We ran r2SCAN meta-GGA on Ba2TiO3(TeO3) [R3] and found that its density is 5.97 g/cm³, its energy above competing phases is 102 meV/atom and its cohesive energy is 5.46 eV/atom.
We ran r2SCAN+rVV10 on GeOsSe [No. 29] and found that its shear modulus is 63 GPa and its Young's modulus is 166 GPa.
When Cd<sub>2</sub>Ca<sub>4</sub>As<sub>2</sub>Se<sub>3</sub> [No. 164] is calculated with G0W0 with spin-orbit coupling, the calculated band gap is 2.21 eV.
We ran HSE06 with spin-orbit coupling on NiSi<sub>5</sub>P<sub>4</sub> [No. 82] and found that its calculated band gap is 0.73 eV.